Calculations on MgIn$_{2}$SiN$_{4}$ [I$\bar{4}$2m] (under biaxial strain of +2.4% in the (001) plane) with LAK yield a m$_{h}$* (harmonic average over directions) of 0.880 m₀. Calculations on copper aluminium ditelluride (CuAlTe$_{2}$) [Ama2] with DFT (r2SCAN) (remark: doubtful: the gap is so narrow that the bands may be inverted) yield a m$_{h}$* (harmonic average over directions) of 0.297 m₀. Calculations on hexagonal cadmium(II) telluride with SCAN+rVV10 yield a m$_{h}$* (harmonic average over directions) of 0.208 m₀. In the lab, CdTe (zincblende, F-43m) shows a hole mass of 0.63 m_e (300 K). With DFT-PBEsol, we obtain for Si$_{2}$CN$_{4}$ [Aea2] (under biaxial strain of -3% in the (010) plane) (remark: doubtful) a m$_{h}$* (harmonic average over directions) of 2.063 m₀.